DFT results

| formula | theory | band gap shift due to zero-point motion, with phonons from r2SCAN [meV] | vibrational correction to the static bandgap at 300 K from r2SCAN lattice dynamics [meV] | temperature derivative of the energy gap at T ≈ 300 K, with r²SCAN phonons [meV/K] |
|---|---|---|---|---|
| ZnSe (zinc selenide) | r²SCAN's harmonic phonons, and in part a learned potential's expansion of a structure that it relaxed and DFT didn't | -78 | -173 | -0.448 |